r2SCAN gives a (110) film of ScRu2Bi (approximately 9 Å thick, with Cu on the outermost Ru sites) a DOS within ~0.2 eV of EF of 0.337 states/eV per atom.

PBEsol predicts that the (100) orthorhombic Fe2Pt3 surface (space group No. 43) (4.6 Å thick layer) has a DOS within ~0.2 eV of EF of 0.935 states/eV per atom, a spin polarization near the Fermi level of -52.74 % and a highest spin moment of any atom of 3.146 Bohr magnetons.

r2SCAN predicts that the (0001) hexagonal VRu3 surface (space group No. 194) (4.2 Å thick layer) has a DOS within ~0.2 eV of EF of 1.237 states/eV per atom.

r2SCAN+SOC predicts that the (100) tetragonal SrIr2As2 surface (space group No. 139) (8.1 Å thick layer) has a DOS within ~0.2 eV of EF of 0.322 states/eV per atom.